1. Mn₃Si₂Se₆ in #163, transition: Curie: HSE06 fit to orders HSE06 Weiss constant from a fit to ordered spin states -189 K
2. CaTi2O5 in Cmcm: DFT-r2SCAN calculated density 3.83 g/cm³, energy relative to competing phases 29 meV per atom, cohesive energy per atom 6.59 eV per atom
3. ScSbO₄ in #65, gap: G0W0, wavelength: 193, period: 100, width: 30, height: 150: Meep, on r2SCAN+rVV10 with the gap of G0W0@r2SCAN wire-grid polarizer extinction ratio at 193 nm 4.9 dB, pass-axis transmittance of the wire grid at 193 nm 72 %
4. Ga₂Cd₄HgSe₈ in #119: r2SCAN+rVV10 magnetization M 0.00 μB/atom
5. skutterudite Ir₂Sn₃Te₃: DFT-r2SCAN V/N 26.0 Å³/atom
6. Sc₆TeSe₅ in #12: DFT-r2SCAN shear modulus μ 40 GPa, modulus of elasticity in tension 104 GPa
7. AuNa₂As in #63: DFT-HSE06 calculated direct band gap 0.81 eV
8. cubic SrCl₂: rev-vdW-DF2 formation enthalpy -2.72 eV per atom [measured: formation enthalpy -2.864 eV/atom (cubic, 298 K)]
9. Sr2PdGa in R3m: rev-vdW-DF2 V/N 33.1 Å³/atom
10. Y₃PbN₂ in #194: DFT-r2SCAN V/N 18.9 Å³/atom
11. Mn₃Ni₂O₈(101̄2) slab in #186: r2SCAN+U+rVV10 (remark: may be polar) specific surface energy 1.51 J m-2
12. In6Sn in R-3, (14-50) surface: DFT-r2SCAN specific surface energy 0.37 J m-2